First-principles data

K substituting for Ba (site 2 of 2) in BaSb in P-62m (1 in 18) was studied in SG4 (remark: doubtful: it includes the strain energy of another functional's geometry), where its substitutional energy equals 1.8 eV. Within r2SCAN-L, Sc on the Ti site (Sc_Ti) (site 1 of 3) in Ti5Ta3C4 in R3m, rhombohedral (1 of 20 replaced) (remark: doubtful: it includes the strain energy of another functional's geometry) is found to have a substitutional energy of 0.4 eV. Within DFT-LDA, Bi on the Te site (Bi_Te) (next to 3 In) in In3GaTeSe3 in Cm, monoclinic (1 of 6 replaced) (remark: doubtful: it includes the strain energy of another functional's geometry) is found to have a substitutional energy of 1.2 eV. Within GGA-PBEsol, Si on the Ge site (Si_Ge) in CaPtGe in P31m, trigonal (1 of 9 replaced) is found to have a substitutional energy of -0.1 eV.